DFT results

a-Hf0.5Zr0.5O2/a-SiO2 interface with a nearby oxygen vacancy, 2.7 Å from interface 1 in a-Hf0.5Zr0.5O2, coordinated by 2 Hf and 1 Zr; DFT (r2SCAN) (remark: one site in one model; shallow levels aren't counted; includes a wider rearrangement of the stack; a lower structure may be missing); stable charge with the Fermi level at the VBM of amorphous Hf0.5Zr0.5O2: 2 e; stable charge with the Fermi level at the CBM of amorphous Hf0.5Zr0.5O2: 0.00 e